{"formula": "gaseous MoCl2Br3", "case": "name: tribromodichloromolybdenum", "xc": "ωB97X-D3(BJ)", "smallest Br-Mo-Cl angle [degrees]": 85, "largest Br-Mo-Cl angle [degrees]": 156, "Cl-Mo-Cl angle [degrees]": 102}